Calculated properties

dissociation of adsorbed Al(N(CH3)2)Br into adsorbed AlBr and adsorbed N(CH3)2 on Al-terminated D023-ZrAl3(110) was studied in harmonic transition-state theory on optB88-vdW//rev-vdW-DF2 (remark: the same calculation in rev-vdW-DF2 missed its lab check on barriers), where its log10 of the forward rate constant in s⁻¹ at 200 °C equals 4.0, its log10 of the forward rate constant in s⁻¹ at 300 °C equals 5.7, its log10 of the forward rate constant in s⁻¹ at 400 °C equals 6.8 and its log10 of the backward rate constant in site⁻¹ s⁻¹ at 300 °C and unit coverages equals 7.2.